Within DFT (r2SCAN), the (101̄0) surface plane of Pr₅Sn₃ (P6₃/mcm, No. 193) (outermost layer Pr, subsurface Pr and Sn) is found to have a workfunction of 2.8 eV.
Within hybrid DFT (HSE06), a Sn(Hf)-C(O) pair in m-hafnium oxide (remark: the host may rearrange around C_O–Sn_Hf(+6); C_O–Sn_Hf(+6) may not be converged; the host may rearrange around C_O(+6); C_O(+6) may not be converged) is found to have an E_bind (Fermi level at the host's own trapped hole's level, > 0 is attractive) of -0.50 eV.
Within PBE0, a Hᵢ-V(Ga) pair in IGZO (InGaZnO₄) (P2/m, No. 10) (an ordered alloy) (remark: v_Ga can rearrange into a lower defect) is found to have an E_bind ((V(Ga)–Hᵢ)²⁻ formed from V(Ga)³⁻ + Hᵢ⁺, > 0 is attractive) of 2.72 eV.
The Seᵢ defect in Cd₃BeSe₄ (P4̄3m, No. 215) was studied in r²SCAN+rVV10 with HSE06 band edges, where its (0/+) defect level above the top of the valence band equals 0.45 eV, its (0/+) defect level below the bottom of the conduction band equals 1.68 eV, its (2-/0) defect level above the top of the valence band equals 1.72 eV and its (2-/0) defect level below the bottom of the conduction band equals 0.40 eV.